At the r²SCANh level, orthorhombic Nb<sub>3</sub>SiN (space group Cmcm) shows a formation energy of -0.97 eV/atom. According to DFT (r2SCAN), tetragonal Ba<sub>4</sub>OF<sub>6</sub> (space group P4<sub>2</sub>/nmc) has a ρ of 4.76 g/cm³, an E<sub>hull</sub> (compound itself excluded from the hull) of 25 meV per atom and a cohesive energy of 5.38 eV/atom. At the DFT (r2SCAN) level, tetragonal InO (space group I4/mmm) shows a ρ of 5.97 g/cm³, an E<sub>hull</sub> (compound itself excluded from the hull) of -5 meV per atom and a cohesive energy of 4.17 eV/atom. At the hybrid DFT (HSE06) level, Sr2Al2SiO7 (space group Cmm2) shows a theoretical minimum vertical gap between the valence and conduction bands of 6.00 eV, a theoretical band gap in the presence of spin-orbit coupling of 5.85 eV, a ρ of 3.76 g/cm³ and an E<sub>hull</sub> (compound itself excluded from the hull) of 22 meV per atom. Experiment gives Sr2Al2SiO7 (tetragonal, P-421m) an optical gap of 5.72 eV (powder, host absorption edge, undoped, diffuse reflectance). At the r²SCAN+rVV10 level, Ag2HgSnTe3S (space group Cm) (remark: with most of the surface rearranged) shows a degree of elongation of the equilibrium particle shape of 1.04 and a flatness of the minimum-surface-energy crystal shape of 1.096. According to hybrid DFT (HSE06), triclinic Rb<sub>2</sub>MgWO<sub>2</sub>(AsO<sub>4</sub>)<sub>2</sub> (space group P1) has a theoretical minimum vertical gap between the valence and conduction bands of 4.73 eV. At the DFT (r2SCAN) level, a dilute Ga solute in Ti5VC4 (space group C2/m) shows an E<sub>sol</sub>(Ga_C) of 1.53 eV, a solution energy of Ga on the C site at saturation of 2.70 eV and a change in supercell volume on replacing one carbon atom with gallium of 11.7 Å^3. At the hybrid DFT (HSE06) level, monoclinic Ba<sub>2</sub>Zn<sub>2</sub>ClF<sub>7</sub> (space group P2<sub>1</sub>/m) shows a theoretical energy gap of 6.20 eV.